DFT results

compound  space group  method  result
CuGeSe7Y3  P6_3, no. 173  r2SCAN+rVV10  volume 23.1 Å³ per atom
Hg3In2Se6  R3, no. 146  HSE06 with spin-orbit coupling  conduction-band density of states mass md* on the n-type side 0.13 m0; theoretical difference between the lowest direct and fundamental band gaps (E_dir − Eg) 0.01 eV
WC-type HfS  P-6m2  r2SCAN meta-GGA  formation energy per atom -1.69 eV atom⁻¹
O7Si2Ti2  C2/m, no. 12  PBEsol, on the structure from r2SCAN+rVV10, of the electrons alone, at long wavelengths  PBEsol refractive index 2.747; Δn (PBEsol) 0.535
Mn2TaSe6  C2/m  r2SCAN+U  bulk modulus B0 27 GPa
Ca2CuPt2  Immm, no. 71  r2SCAN meta-GGA  λ⟨ω²⟩ 40.1 meV²; α²F-weighted log-average phonon energy from r2SCAN 11.3 meV
RbSb2Sn2  C2/m, no. 12  r2SCAN+rVV10  shear modulus of elasticity 17 GPa; modulus of elasticity in tension 44 GPa
SnSe5  C2/m  phonons at Γ and the response to a field (r2SCAN+rVV10)  effective polar phonon energy 22 meV